First-principles data

| compound | space group | case | theory | volume per atom [Å³ per atom] |
|---|---|---|---|---|
| WTi2Si2C5 | R3m | at 7.5 GPa | DFT-PBEsol | 11.4 |